First-principles data

- triclinic C₁₅H₁₆BrNO₅ (P-1, No. 2): r2SCAN+rVV10 n(N 2p) per atom summed over filled states 1.9, normalized first moment of the occupied N 2p projected density of states about the VBM -8.18 eV, n(Br 4p) per atom summed over filled states 5.0, normalized first moment of the occupied Br 4p projected density of states about the VBM -2.34 eV
- tetragonal SrMgPt₂Ga (I-4m2, No. 119): r²SCAN n(Pt 5d) per atom summed over filled states 9.3, barycentre of the filled part of the Pt 5d band referenced to the Fermi energy -3.32 eV, n(Ga 4s) per atom summed over filled states 1.5, barycentre of the filled part of the Ga 4s band referenced to the Fermi energy -6.59 eV, n(Ga 4p) per atom summed over filled states 2.5, barycentre of the filled part of the Ga 4p band referenced to the Fermi energy -3.40 eV
- monoclinic Sr₃RhAu (P2₁/c, No. 14): r²SCAN n(Rh 4d) per atom summed over filled states 9.0, barycentre of the filled part of the Rh 4d band referenced to the Fermi energy -1.49 eV, n(Au 5d) per atom summed over filled states 9.9, barycentre of the filled part of the Au 5d band referenced to the Fermi energy -4.66 eV
- orthorhombic NiPd₄Ag₂ (Cmmm, No. 65): r²SCAN n(Ni 3d) per atom summed over filled states 8.7, barycentre of the filled part of the Ni 3d band referenced to the Fermi energy -2.17 eV, n(Pd 4d) per atom summed over filled states 9.4, barycentre of the filled part of the Pd 4d band referenced to the Fermi energy -2.55 eV, n(Ag 4d) per atom summed over filled states 9.9, barycentre of the filled part of the Ag 4d band referenced to the Fermi energy -4.47 eV
- tetragonal AgRh₂F₁₁ (I4/mcm, No. 140): r²SCAN n(Ag 4d) per atom summed over filled states 9.7, barycentre of the filled part of the Ag 4d band referenced to the Fermi energy -0.89 eV, n(Rh 4d) per atom summed over filled states 6.4, barycentre of the filled part of the Rh 4d band referenced to the Fermi energy -4.55 eV, n(F 2p) per atom summed over filled states 5.5, barycentre of the filled part of the F 2p band referenced to the Fermi energy -3.64 eV
- Rh2CrGa (Fm-3m): r²SCAN n(Rh 4d) per atom summed over filled states 8.4, barycentre of the filled part of the Rh 4d band referenced to the Fermi energy -3.03 eV, n(Cr 3d) per atom summed over filled states 4.8, barycentre of the filled part of the Cr 3d band referenced to the Fermi energy -2.18 eV, n(Ga 4s) per atom summed over filled states 1.2, barycentre of the filled part of the Ga 4s band referenced to the Fermi energy -7.38 eV
- barite-type potassium perchlorate: r²SCAN n(K 3p) per atom summed over filled states 6.0, normalized first moment of the occupied K 3p projected density of states about the VBM -10.54 eV, n(Cl 3p) per atom summed over filled states 1.4, normalized first moment of the occupied Cl 3p projected density of states about the VBM -7.03 eV, n(O 2p) per atom summed over filled states 4.7, normalized first moment of the occupied O 2p projected density of states about the VBM -2.54 eV
- monoclinic ZrV₂Ni₄As₄ (Pm, No. 6): r²SCAN n(Zr 4d) per atom summed over filled states 3.2, barycentre of the filled part of the Zr 4d band referenced to the Fermi energy -3.15 eV, n(V 3d) per atom summed over filled states 4.0, barycentre of the filled part of the V 3d band referenced to the Fermi energy -1.88 eV, n(Ni 3d) per atom summed over filled states 8.9, barycentre of the filled part of the Ni 3d band referenced to the Fermi energy -2.35 eV
- monoclinic Ca₆PN (C2/m, No. 12): r2SCAN+rVV10 n(P 3p) per atom summed over filled states 5.0, barycentre of the filled part of the P 3p band referenced to the Fermi energy -2.44 eV, n(N 2p) per atom summed over filled states 4.9, barycentre of the filled part of the N 2p band referenced to the Fermi energy -2.58 eV
- MgNiFe4O8 (R3m): r2SCAN+U n(Ni 3d) per atom summed over filled states 8.2, normalized first moment of the occupied Ni 3d projected density of states about the VBM -2.57 eV, n(Fe 3d) per atom summed over filled states 5.7, normalized first moment of the occupied Fe 3d projected density of states about the VBM -5.98 eV, n(O 2p) per atom summed over filled states 5.2, normalized first moment of the occupied O 2p projected density of states about the VBM -3.19 eV
- orthorhombic Ta₄Ga₂C (Pbam, No. 55): r²SCAN n(C 2p) per atom summed over filled states 3.3, barycentre of the filled part of the C 2p band referenced to the Fermi energy -4.71 eV
- trigonal Rh₂PdIn₃ (P-3m1, No. 164): r²SCAN n(Rh 4d) per atom summed over filled states 8.5, barycentre of the filled part of the Rh 4d band referenced to the Fermi energy -2.40 eV, n(Pd 4d) per atom summed over filled states 9.4, barycentre of the filled part of the Pd 4d band referenced to the Fermi energy -3.51 eV, n(In 5s) per atom summed over filled states 0.9, barycentre of the filled part of the In 5s band referenced to the Fermi energy -6.97 eV